{"compound": "Ga₃N₃OZn", "space_group": "P1", "method": "hybrid DFT (HSE06)", "theoretical bandgap energy [eV]": 2.61}
{"compound": "VIn31Sn16Se16", "space_group": "P2", "system": "(010) surface", "method": "r²SCAN+rVV10", "remark": "may be polar", "E_surf [J m-2]": 0.57}